Calculated properties

RPBE//rev-vdW-DF2 predicts that the reaction CH3CO* → CH2CO* + H* on Ru(0001) (remark: not checked against measurements) has a reaction energy for separately adsorbed reactants and products of 0.07 eV.